1. germanium (Ge) (Fd-3m), In_Ge at the (111) CTB, q = 0, including its carrier, as in heavily doped material: PBEsol on rescaled r²SCAN geometries (VASP) (remark: not checked against measurements) E_seg at the site nearest the fault plane, negative for binding -0.032 eV
2. AlIr (Pm-3m), germanium on an iridium site at an antiphase domain boundary lying on (110), 1/2[1-11] translation, with the structure then moved off ideal parallel to the fault plane: PBEsol on r²SCAN geometries (remark: not checked against measurements) E_seg at the site nearest the fault plane, negative for binding -1.025 eV
3. indium(III) nitride (InN) (P63mc), Ge_N at the inversion domain boundary with the IDB* structure on the (10-10) plane, charge state -1: HSE06 on r²SCAN geometries (remark: not checked against measurements) E_seg at the site nearest the fault plane, negative for binding 0.184 eV, segregation energy at the lowest-energy site near the fault (negative = bound) -0.007 eV
4. B in place of one Ta atom 0.8 Å below the Si-terminated TaSi2(10-12) surface, B relaxes off the site: BEEF-vdW on rescaled rev-vdW-DF2 geometries (remark: the same calculation in rev-vdW-DF2 missed its lab check on pure metals; a host atom moved far off its site; metastable, as the impurity lies lower away from the site; reference state: metastable, as the impurity lies lower away from the site) solute segregation energy (zero at the corresponding site 4.2 Å deep, negative where this site is more stable) -1.69 eV
5. W in place of one Si atom 2.6 Å below the Si-terminated MnP-type RhSi(011) surface, axes b < a < c: rev-vdW-DF2 (remark: this method missed its lab check on pure metals; a whole plane shifted sideways, so it may depend on the slab's size; reference state: a whole plane shifted sideways, so it may depend on the slab's size) solute segregation energy (zero at the corresponding site 4.2 Å deep, negative where this site is more stable) -0.53 eV
6. platinum (Pt) (Fm-3m), cobalt replacing platinum at the intrinsic stacking fault on the (111) plane: r²SCAN (remark: not checked against measurements; this method probably overstates the magnetism) E_seg at the site nearest the fault plane, negative for binding 0.143 eV, segregation energy at the lowest-energy site near the fault (negative = bound) -0.029 eV
7. elemental silver (Ag) (Fm-3m), Nb_Ag at the (111) CTB: r²SCAN (remark: not checked against measurements) E_seg at the site nearest the fault plane, negative for binding 0.041 eV, segregation energy at the lowest-energy site near the fault (negative = bound) 0.010 eV
8. zinc(II) selenide (ZnSe) (F-43m), aluminum replacing zinc at the intrinsic stacking fault on the (111) plane, charge state +1: r²SCAN (remark: not checked against measurements) dopant segregation energy at the site closest to the fault plane, taken from the side of the polar fault with the lower dopant energy, negative values meaning segregation is favored -0.003 eV, minimum segregation energy over sites near the planar fault, for the side of the polar fault on which the defect has the lower energy, negative if bound to the fault -0.009 eV
9. O in place of one Si atom 0.3 Å below the Ni/Si-terminated NiSi(111) surface, axes b < a < c, O relaxes off the site: BEEF-vdW on rescaled rev-vdW-DF2 geometries (remark: the same calculation in rev-vdW-DF2 missed its lab check on pure metals; reference state: a whole plane shifted sideways, so it may depend on the slab's size) solute segregation energy (zero at the corresponding site 4.9 Å deep, negative where this site is more stable) -2.70 eV
10. titanium disilicide (TiSi2) (Fddd), iron on the titanium sublattice at the (001) stacking fault, 1/4[110] shift, indexed in the cell with c > a > b: r²SCAN (remark: not checked against measurements) E_seg at the site nearest the fault plane, negative for binding -0.082 eV, segregation energy at the lowest-energy site near the fault (negative = bound) -0.106 eV
11. gallium(III) arsenide (GaAs) (F-43m), C_As at the (111) CTB, rotation-type twin, total supercell charge -1: r²SCAN (VASP) (remark: not checked against measurements; uncertain by about 0.005 eV from the potential step across the fault) dopant segregation energy at the site closest to the fault plane, taken from the side of the polar fault with the lower dopant energy, negative values meaning segregation is favored 0.047 eV, minimum segregation energy over sites near the planar fault, for the side of the polar fault on which the defect has the lower energy, negative if bound to the fault 0.003 eV
12. rhodium aluminide (RhAl) (Pm-3m), chromium on an aluminum site at an antiphase domain boundary lying on (110), 1/2[1-11] translation, with the structure then moved off ideal parallel to the fault plane: RPBE on r²SCAN geometries (remark: not checked against measurements) E_seg at the site nearest the fault plane, negative for binding 0.102 eV